We ran DFT (r2SCAN) on phosphorus replacing nickel at a Σ5 (210)[001] symmetrical tilt boundary in CsCl-structured NiAl (1.36 solute atoms per nm²) and found that its nearest-neighbour P–Ni spacing (minimum) is 2.18 angstrom, its nearest-neighbour P–Al spacing (minimum) is 2.45 angstrom, its P solute Bader net charge is -1.66 e and its Δδn (normal expansion, relative to clean GB) is 0.04 angstrom.